With DFT (r2SCAN), we obtain for the (11-20) surface of AlB2-type ZrB2 (P6/mmm) (9.4 Å film) an electron work function of 3.94 eV. In the lab, ZrB2 (P6/mmm) shows a work function of 3.6 eV (thermionic emission).

With DFT-PBEsol, we obtain for the (001) facet of Mn-Au compound MnAu2 (I4/mmm) (film 8.6 angstroms in thickness) a total magnetic moment per atom of 1.46 μ_B/atom.